the transition state of the gas-phase reaction Hf(MeCp)2(CH3)2 + HOSiH2OSiH2OH → Hf(OSiH2OSiH2OH)(MeCp)2(CH3) + CH4, singlet path, step 1 of 2; path: direct proton transfer from the second OH; second reactant: a molecular model of a pair of neighbouring silanols; surface modeled: silica by ωB97X-D3(BJ) → magnitude of the imaginary wavenumber 299 cm-1, Hf–O bond length (additional bond between the reactants) 2.38 angstrom, Mayer bond order (MBO) of the additional Hf–O bond linking the reactants 0.30, Hf–H bond length (additional bond between the reactants) 2.28 angstrom, Mayer bond order (MBO) of the additional Hf–H bond linking the reactants 0.13, net Hirshfeld charge on the first reactant moiety 0.05 e
bare Si(100), with buckled dimers (p(2×2)), reaction CoCp2 → Co(C5H5)* + C5H5* (dissociative adsorption), 1.18 nm² cell by r²SCAN+rVV10 (remark: this method missed its lab check on barriers; a lower path may exist; its electronic state is in doubt; the saddle covers only part of the step) → forward reaction barrier from the adsorbed state 1.06 eV, transition-state energy relative to the separated reactants -1.26 eV
OH-terminated amorphous HfO2 (6.7 OH nm⁻²), band of the bend of OH bonded to two Hf (mixed with the symmetric Hf-O stretch of OH bonded to two Hf; the 6th highest in wavenumber of 6 such; 2 modes per cell), 1.2 nm² cell by DFT (PBEsol) (remark: not checked against measurements; one small patch, and a learned potential made the glass; less sure, as it couples to atoms that were held) → IR intensity per cell from the dynamic dipole normal to the surface 11 km/mol
β-trisilicon tetranitride [P6_3/m, No. 176], Ge–B defect pair (Ge_Si–B_Si), in its lowest form at each charge by r2SCAN meta-GGA (remark: the supercell may bias an open shell's anisotropy; not checked against measurements) → dE_f/dε for biaxial strain in the (001) plane, tension positive, q = 0 11 meV/%, dE_f/dε for uniaxial stress ∥ [100] (ε > 0 in tension, q = 0, min. over orientations) -8 meV/%, maximum ∂E_form/∂ε over orientations, uniaxial tension along [100] with lateral relaxation, charge state 0 16 meV/%
SiI3OCH(CH3)2(ads) → CH3CH(CH3)O(ads) + SiI3(ads) on C54-TiSi2(131), Si/Ti-terminated, Miller indices referred to axes a < b < c by RPBE//rev-vdW-DF2 (remark: an adsorbate has partly split; it probably has a faster way to split) → activation barrier relative to the adsorbed reactant 0.42 eV
α-cristobalite SiO2(101) with 4.9 single silanols per nm², band of the antisymmetric C-H stretch of CH3 bonded to N (the lower in wavenumber of 2 such; 4 modes per cell) at the reacting site after the step O-SiMe3* + SiH(NMe2)3 → O-SiH(NMe2)2* + SiMe3(NMe2) (earlier: SiMe3(NMe2) binds at O-H and loses NMe2 as HNMe2), 1.6 nm² cell by DFT (PBEsol) (remark: such values missed their lab check in r2SCAN+rVV10; the product may have lower forms) → intensity-weighted mean harmonic frequency 2952 cm-1
vanadium disilicide [P6_222, No. 180], P_i migration, on the way P takes a site of Si and pushes that atom out by r²SCAN+rVV10 on rescaled r²SCAN geometries (remark: not checked against measurements; a lower path may have been missed) → migration barrier for 3D diffusion without ZPE correction 1.50 eV, activation energy for three-dimensional migration including r2SCAN zero-point energy 1.46 eV
ZrF4 (β polymorph), (100) surface, ligand transfer F* + CH3COOH → CH3COO* + HF, which hands CH3COO to a top Zr atom (originally bonded to 6 F), 1.54 nm² cell by rev-vdW-DF2//r²SCAN+rVV10 (remark: not checked against measurements; the product has a lower form) → overall reaction energy, separated reactants to separated products 0.38 eV, product desorption energy 0.87 eV
the reaction Ni(EtCp)2* → Ni(cyclo[C(CHCH3)CHCHCHCH])(EtCp)* + H* on Al/Ni-terminated NiAl(110) precovered with 1.8 CH3CH(CH2)CH3 per nm², 1.64 nm² cell by harmonic transition-state theory on rev-vdW-DF2 (remark: this method missed its lab check on clean surfaces' barriers; may be too fast, as any rise to the separated fragments isn't counted) → log10 of the forward rate constant in s⁻¹ at 200 °C 6.2, log10 of the forward rate constant in s⁻¹ at 300 °C 7.4, log10 of the forward rate constant in s⁻¹ at 400 °C 8.3
[WO(C2O4)3]2- in aqueous media, pentagonal bipyramidal, singlet, ligand bound by 6 carboxyl O; ligand, in any protonation state: oxalate by ωB97M-V/SMD//B3LYP-D4 with no outer waters → W IAO atomic charge 2.13 e, mean intrinsic atomic orbital charge per oxalate ligand -1.20 e, q_IAO(O_oxo) -0.52 e
gallium zinc oxide (amorphous, 1 Ga per 2 Zn), Zn atom (bonded to 4 O; 3.61 Å from the defect) at an O vacancy (charge 0; the missing O was bonded to 2 Ga and 1 Zn; nearest metals Zn at 1.5 Å, Ga at 1.9 Å, Ga at 2.4 Å, Ga at 2.9 Å and Zn at 3.2 Å) by HSE06 on r²SCAN geometries (remark: such values missed their lab check; a learned potential made the glass; includes a lasting rearrangement of the glass) → C_Q(⁶⁷Zn) 23.0 MHz
Ta/Rh(111) (single adatom) by RPBE (remark: the same calculation in r2SCAN+rVV10 missed its lab check on metal adatoms) → adatom binding energy relative to the free atom (negative = bound) -7.262 eV
Si(OH)3-Si(OH)3 as a silicon cluster model, Si-Si bond oxidized by HO2⁻(aq), 3 further explicit waters, etchant at 1 mol/L, multistep oxidation by LC-ωPBE-D3(BJ)/SMD//B3LYP-D4 (remark: this method missed its lab check; the change with temperature is unreliable) → log10 k (Eyring, per bond, k in s⁻¹, 80 °C, 1 M etchant) 6.1
gallium zinc oxide (amorphous, 1 Ga per 5 Zn), O atom (bonded to 4 Zn; 3.86 Å from the defect) at an O vacancy (charge 0; the missing O was bonded to 4 Zn; nearest metals Zn at 1.5 Å, Zn at 1.8 Å, Zn at 1.9 Å, Zn at 2.5 Å and Zn at 3.3 Å) by r2SCAN meta-GGA (remark: not checked against measurements; a learned potential made the glass; with the core hole its sign may differ) → initial-state O 1s core-level binding energy shift relative to the O average in the defect-free film -0.14 eV, O 1s binding energy shift in the initial-state approximation, relative to the same atom without the defect 0.28 eV
Hf(NH3)I2* dissociation into HfI2* and NH3* on the Hf/N-terminated HfN(100) surface by optB88-vdW//rev-vdW-DF2 (remark: the same calculation in rev-vdW-DF2 missed its lab check) → activation barrier relative to the adsorbed reactant 0.64 eV
layer of atomic H on the Ni-terminated δ-Ni2Si(100) surface, axes b < a < c, 9.6 H atoms/nm² by rev-vdW-DF2 (remark: this method missed its lab check on pure metals; the clean slab may be magnetic; metastable, as a structure with two adatoms bonded lies lower) → integral adsorption energy per H atom relative to ½ H2(g), negative if exothermic -0.25 eV
monoclinic zirconium(IV) oxide [P2_1/c, No. 14], Cl–Ca defect pair (Cl_O–Ca_Zr), in its lowest form at each charge by HSE06 hybrid DFT (remark: the supercell may bias an open shell's anisotropy; unreliable, as a carrier is only weakly bound; not checked against measurements) → minimum eigenvalue of the elastic dipole tensor P(q = -2), electron chemical potential at the VBM (positive for a defect that expands the host) 5.8 eV, elastic dipole tensor, middle principal component, q = -2, EF at VBM, positive if the defect expands the lattice 21.0 eV, largest eigenvalue of the defect force-dipole tensor at charge -2, with the Fermi level at the valence band edge (positive when the defect expands the lattice) 31.3 eV
outward migration of atomic oxygen at the aluminum-terminated (110) surface of Al3Ta, the most weakly bound atom of an adsorbed layer of 4.3 O atoms/nm² (3 per cell), with the others left on the surface, from its most stable site 2.15 to 5 Å deep to that up to 2.15 Å deep by RPBE on rescaled rev-vdW-DF2 geometries (remark: not checked against measurements; not the effective barrier, as the route passes a lower minimum that would trap the atom) → ETS − EIS without zero-point energy 0.39 eV
bare Pt(111) slab, O atom (in Cl3MoO; bonded to Mo) of the adsorbed product of the step MoOCl4 → MoOCl3* + Cl*, coverage 0.94 per nm² by RPBE ΔSCF on r²SCAN+rVV10 geometries (remark: not checked against measurements; the program warned about the relaxation's electronic state; the product may have lower forms) → O 1s BE shift (after adding the work function of the surface without adsorbates, reference: O attached to Mo in MoOCl4 vapor) -3.21 eV
gaseous V(SiMe3)Cl3, name: trichloro(trimethylsilyl)vanadium by binary-encounter-Bethe (BEB) theory on Hartree-Fock orbitals with an ωB97M-V threshold (remark: not checked against measurements) → total electron-impact ionization cross section at 70 eV 23.2 Å², total electron-impact ionization cross section at 100 eV 22.5 Å², total electron-impact ionization cross section at 200 eV 17.8 Å², total electron-impact ionization cross section at 500 eV 10.4 Å², total electron-impact ionization cross section at 1000 eV 6.30 Å²
hafnium metal [P6_3/mmc, No. 194], vacancy-mediated migration of Nb, on Hf's site, paired with a vacancy of Hf by optB86b-vdW on r²SCAN geometries (remark: not checked against measurements) → barrier to migration parallel to the (001) plane 0.74 eV, upper bound on the barrier to 3D long-range migration, Em 0.81 eV, energy of the highest solute–vacancy exchange transition state above the lowest-energy solute–vacancy pair 0.74 eV, solute–vacancy binding enthalpy at 0 K (positive when the pair is bound) 0.09 eV
first transition state of the Si-N bond-breaking wet-etch reaction between aqueous HF and SiF3-N(SiH3)2 (SiN_x cluster model), 4 further explicit waters, etchant at 1 mol/L, associative path; at this point: Si-F forms and H transfer by ωB97M-V/SMD//B3LYP-D4 → Si–N(leaving group) Wiberg bond index 0.82, IAO charge on the central Si atom 2.04 e, q_IAO(leaving N) -1.35 e, Wiberg bond index of the forming Si–F bond 0.10
sublimation Ag3(C5HF6N2)3(s) → Ag3(C5HF6N2)3(g) (C5HF6N2 has SMILES FC(F)(F)c1cc(C(F)(F)F)[n-]n1), molecular crystal, space group P-1, 2 formula units per primitive cell, an ordered model of a disordered crystal by rev-vdW-DF2 (remark: this method missed its lab check on differences between like compounds; probably too high, as the crystal has no thermal expansion or disorder; a very soft mode may overstate the entropy and pressure) → Δ_subS at 298 K and 1 bar 326 J/(mol K)
germanium [Fd-3m, No. 227], sulfur replacing germanium at the Shockley partial of 90° character, Burgers vector 1/6⟨112⟩, line along ⟨110⟩, glide plane (111), core structure: glide set, with the double-period reconstruction, one defect per 16.1 Å of line by r2SCAN meta-GGA → dNN(S), bulk, q = +1 2.54 angstrom, Löwdin partial charge of S in the bulk for the +1 charge state -0.09 e, local magnetic moment of S in the bulk host, charge state +1 (Hirshfeld partitioning) 0.06 Bohr magnetons
amorphous In-Zn oxide (In:Zn = 1:5), O atom (bonded to 2 In and 2 Zn at 1.97 to 2.25 Å), defect-free, quenched sample 5 by HSE06 on r²SCAN geometries (remark: such values missed their lab check; a learned potential made the glass) → ¹⁷O NMR quadrupolar coupling parameter C_Q 0.92 MHz
HfZrO4 [Pc], Al on Zr's site next to Y on Zr's site, polar orthorhombic phase, Hf and Zr in alternate (001) planes, charge -1, spin 1/2, about C1 symmetry, nucleus: Hf with 7 O at 2.06 to 2.32 Å, 3.58 Å from the atom with the most spin by DD-PBE0 on HSE06 geometries (remark: this charge is never the stable one) → net unpaired spin inside the atomic Voronoi polyhedron -0.001 electrons
amorphous In2O3, O atom (bonded to 3 In; 3.43 Å from the defect) at an O vacancy (charge +2; the missing O was bonded to 3 In; nearest metals In at 2.2 Å, In at 2.3 Å, In at 2.4 Å, In at 3.1 Å and In at 3.2 Å) by r2SCAN meta-GGA (remark: not checked against measurements; a learned potential made the glass; without the cell's charged background, about 0.2 eV higher per unit of positive charge; with the core hole its sign may differ) → initial-state O 1s core-level binding energy shift relative to the O average in the defect-free film -0.26 eV, O 1s binding energy shift in the initial-state approximation, relative to the same atom without the defect 0.15 eV
wurtzite cadmium(II) selenide, Ni-on-Cd substitution (Ni_Cd) by r²SCAN+rVV10 → number of unpaired electrons (q = +1) 3, number of unpaired electrons (q = 0) 2, on-site magnetic moment of Ni in the +1 charge state, integrated over the PAW sphere 1.48 Bohr magnetons, on-site magnetic moment of Ni in the 0 charge state, integrated over the PAW sphere 1.44 Bohr magnetons
platinum dialuminide [Fm-3m, No. 225], vacancy-mediated migration of W, on Al's site, paired with a vacancy of Al by r2SCAN meta-GGA (remark: not checked against measurements) → solute–vacancy binding enthalpy at 0 K (positive when the pair is bound) 0.02 eV
Sn_3 cluster on an h-BN monolayer, lowest form found, unreacted with the surface by rev-vdW-DF2 (remark: the same calculation in r2SCAN+rVV10 missed its lab check; the program warned about an electronic state) → Eb/n relative to isolated gas-phase atoms (positive = bound) 2.04 eV
aqueous reaction Si(OH)2(NHSiH3)(OP(O)(OH)2) + H2O2 → SiH3(NH2) + Si(OH)2(OOH)(OP(O)(OH)2), undissociated molecules at 1 mol/L in pure water, no explicit solvent by DLPNO-CCSD(T)/CBS//B3LYP-D4 plus ωB97M-V/SMD solvation (remark: checked against only a few measurements) → G(products) − G(reactants) at 25 °C -10.9 kJ/mol
amorphous In-Ga-Zn oxide (In:Ga:Zn = 1:4:1), O atom (of a hydroxyl; neighbours In at 2.08 Å (which has 5 O), Ga at 2.13 Å (5 O), In at 2.36 Å (6 O); H at 0.965 Å; 0.97 Å from the defect) at interstitial H (charge -1; as a hydroxyl; nearest metals Ga at 2.5 Å, Ga at 2.7 Å, In at 2.7 Å, In at 2.7 Å and Zn at 2.8 Å) by r2SCAN meta-GGA (remark: not checked against measurements; a learned potential made the glass; metals trap two of the electrons, and in HSE06 such forms are almost never as stable as charge +1; includes a lasting rearrangement of the glass; without the cell's charged background, about 0.2 eV higher per unit of positive charge; with the core hole its sign may differ) → initial-state O 1s core-level binding energy shift relative to the O average in the defect-free film 0.77 eV, O 1s binding energy shift in the initial-state approximation, relative to the same atom without the defect 0.47 eV